{"formula": "α-cristobalite SiO₂(101) surface with 4.9 single silanol groups per nm²", "case": "band of the Si-O stretch of OH bonded to Si (2 modes per cell) at the reacting site before the step Hf-O-H* + GaMe3 → Hf-O-GaMe2* + CH4 (earlier: HfCl4 binds at O-H and loses Cl as HCl, then H2O replaces the grafted group's Cl with OH, releasing HCl (three times)), 1.6 nm² cell", "xc": "DFT (PBEsol)", "average length of the bonds undergoing the stretching vibration [Å]": 1.623}